DFT results

formula & symmetry & functional & theoretical energy difference ΔE$_{g}$ between the smallest direct and fundamental band gaps in TASK [eV] \\
\hline
chalcopyrite ZnSiAs$_{2}$ & - & TASK & 0.00 \\
monoclinic LaAgTe$_{2}$ (lanthanum silver telluride) & P2$_{1}$/c & TASK & 0.00 \\
Ba8Ti3Nb4O24 & P3m1 & TASK & 0.00 \\
Ag2BeGeS4 & I-4 & TASK & 0.03 \\
SnO & Cmce & TASK & 0.45 \\
PbCl2-type BaBrCl & - & TASK & 0.06 \\
beta-NaFeO2-type GaLiS$_{2}$ & - & TASK & 0.06 \\
rhombohedral Mg$_{3}$Al$_{2}$Se$_{6}$ (magnesium aluminum selenide) & R-3m & TASK & 0.10 \\
rhombohedral InZnAsS & R3m & TASK & 0.00 \\
tetragonal Sc$_{2}$MoO$_{6}$ (scandium molybdenum oxide) & P4$_{2}$/mnm & TASK & 0.00 \\
Cd3ZnS4 & P-43m & TASK & 0.00 \\
zinc-blende SiC & - & TASK & 3.55 \\
defect chalcopyrite Ga$_{2}$CdTe$_{4}$ & - & TASK & 0.00 \\
triclinic LiNaAs$_{2}$S$_{4}$ & P1 & TASK & 0.04 \\
rhombohedral GeAs$_{2}$S$_{6}$ & R3 & TASK & 0.31 \\
NaYS2 & R-3m & TASK & 0.84 \\
monoclinic Sn$_{3}$WO$_{6}$ (tin tungsten oxide) & C2/c & TASK & 0.00 \\
hexagonal In$_{4}$Se$_{3}$S & P6$_{3}$mc & TASK & 0.00 \\
monoclinic CsIn$_{5}$S$_{8}$ (cesium indium sulfide) & C2/m & TASK & 0.14 \\
1T-PtS2 & P-3m1 & TASK & 0.21 \\
trigonal Mg$_{4}$CdSe$_{5}$ (magnesium cadmium selenide) & P3m1 & TASK & 0.00 \\
As4S5 & P21/m & TASK & 0.24 \\
FeSi-type RuSi & P213 & TASK & 0.11 \\
tetragonal ZnBeSi$_{2}$As$_{4}$ & I-4 & TASK & 0.05 \\
rhombohedral BaSn$_{2}$P$_{2}$ (barium tin phosphide) & R-3m & TASK & 0.00 \\
cubic YF$_{3}$ (yttrium fluoride) & Pm-3m & TASK & 0.37 \\
monoclinic BaSn$_{3}$S$_{4}$ (barium tin sulfide) & Pm & TASK & 0.00 \\
tetragonal Rb$_{2}$Na$_{2}$TiO$_{4}$ (rubidium sodium titanium oxide) & I-42m & TASK & 0.02 \\
monoclinic SnCdAg$_{2}$Se$_{2}$S$_{2}$ & C2 & TASK & 0.00 \\
cubic MgCd$_{3}$S$_{4}$ (magnesium cadmium sulfide) & P-43m & TASK & 0.00 \\
LiGaO2 & Pna21 & TASK & 0.00 \\
tetragonal CdBeSi$_{2}$P$_{4}$ & I-4 & TASK & 0.09 \\